Simulation summary

* orthorhombic YSc₆GaN₈ [Pmm2], P atom occupying a N lattice site (site 4 of 8), site fraction 1/16: r2SCAN substitution energy 3.6 eV